Computed values

## hexagonal tantalum mononitride (TaN) in P-6m2, #187, migration of the He interstitial
DFT (r2SCAN) results
remark: not checked against measurements
migration barrier for diffusion along [001] (without zero-point energy): 1.07 eV
migration barrier for diffusion along [001] (with zero-point energy): 1.00 eV